Hf₀.₅Zr₀.₅O₂:Ga,P (3.12 and 3.12 cat%, respectively) in the monoclinic P21/c phase, σ = 0, single SQS configuration, Hf₁₅Zr₁₅GaPO₆₄; r2SCAN+rVV10; mean Bader charge of Ga: 2.03 e; mean Bader charge of Hf: 2.72 e; mean Bader charge of Zr: 2.68 e; mean Bader charge of P: 3.86 e; mean Bader charge of O: -1.36 e
zinc blende GaN co-doped with 16.7% Sr and 16.7% Hf on the cation sites, σ = 0, single SQS configuration, Ga₃₂Sr₈Hf₈N₄₈; r2SCAN+rVV10; mean Bader charge of Ga: 1.60 e; mean Bader charge of Hf: 2.29 e; mean Bader charge of Sr: 1.45 e; mean Bader charge of N: -1.69 e
zinc blende GaN co-doped with 12.5% Li and 25% Zr on the cation sites, σ = 0, single SQS configuration, Ga₃₀Zr₁₂Li₆N₄₈; r2SCAN+rVV10; mean Bader charge of Ga: 1.61 e; mean Bader charge of Li: 0.88 e; mean Bader charge of Zr: 2.26 e; mean Bader charge of N: -1.69 e
layered hexagonal (held flat) GaN with Zn on 16.7% of the cation sites and Zr on 16.7% of the cation sites, clamped to the wurtzite phase's (0001) plane at 0% biaxial strain, one quasi-random Ga32Zn8Zr8N48 cell; r2SCAN+rVV10; mean Bader charge of Ga: 1.68 e; mean Bader charge of Zn: 1.11 e; mean Bader charge of Zr: 2.31 e; mean Bader charge of N: -1.69 e
planar-constrained hexagonal h-GaN with 16.7% of the cations replaced by Zn and 16.7% by Sn, σ = 0, single SQS configuration, Ga₃₂Zn₈Sn₈N₄₈; r2SCAN+rVV10; mean Bader charge of Ga: 1.69 e; mean Bader charge of Zn: 1.13 e; mean Bader charge of Sn: 2.13 e; mean Bader charge of N: -1.67 e
zinc blende GaN with Li on 12.5% of the cation sites and P on 12.5% of the cation sites, stress-free, one quasi-random Ga36Li6P6N48 cell; r2SCAN+rVV10; mean Bader charge of Ga: 1.65 e; mean Bader charge of P: 3.43 e; mean Bader charge of Li: 0.87 e; mean Bader charge of N: -1.78 e
Hf₀.₅Zr₀.₅O₂:Ga,P (6.25 and 6.25 cat%, respectively) in the monoclinic P21/c phase, σ = 0, single SQS configuration, Hf₁₄Zr₁₄Ga₂P₂O₆₄; r2SCAN+rVV10; mean Bader charge of Ga: 2.02 e; mean Bader charge of Hf: 2.73 e; mean Bader charge of Zr: 2.68 e; mean Bader charge of P: 3.87 e; mean Bader charge of O: -1.37 e